antipolar orthorhombic Hf0.5Zr0.5O2 (space group Pbca) in which aluminum and gadolinium substitute for 3.12% and 3.12% of the cations, respectively, and 1.56% of the oxygen sites are left empty to compensate, zero pressure, one Hf15Zr15AlGdO63 SQS | r2SCAN+rVV10 | Al effective coordination number 4.9 | mean interatomic distance from Al to its bonded neighbors 1.901 Å | Hf effective coordination number 6.8 | mean interatomic distance from Hf to its bonded neighbors 2.135 Å | Zr effective coordination number 6.6 | mean interatomic distance from Zr to its bonded neighbors 2.140 Å
zinc blende Al0.75Sc0.25N with Mg on 2.08% of the cation sites and Si on 2.08% of the cation sites, stress-free, one quasi-random Al34Sc12SiMgN48 cell | r2SCAN+rVV10 | Al effective coordination number 4.0 | mean interatomic distance from Al to its bonded neighbors 1.906 Å | Sc effective coordination number 4.0 | mean interatomic distance from Sc to its bonded neighbors 2.064 Å | Mg effective coordination number 4.0 | mean interatomic distance from Mg to its bonded neighbors 2.048 Å
zinc-blende-structured Al0.75Sc0.25N with 2.08 compensating cation vacancies per 100 cation sites and 2.08 compensating N vacancies per 100 N sites, zero pressure, one Al35Sc12N47 SQS | r2SCAN+rVV10 | Al effective coordination number 3.9 | mean interatomic distance from Al to its bonded neighbors 1.898 Å | Sc effective coordination number 3.9 | mean interatomic distance from Sc to its bonded neighbors 2.070 Å | N effective coordination number 3.8 | mean interatomic distance from N to its bonded neighbors 1.927 Å
rock salt AlN with Nd on 4.17% of the cation sites, stress-free, one quasi-random Al46Nd2N48 cell | r2SCAN+rVV10 | Al effective coordination number 5.8 | mean interatomic distance from Al to its bonded neighbors 2.035 Å | Nd effective coordination number 6.0 | mean interatomic distance from Nd to its bonded neighbors 2.267 Å | N effective coordination number 5.8 | mean interatomic distance from N to its bonded neighbors 2.040 Å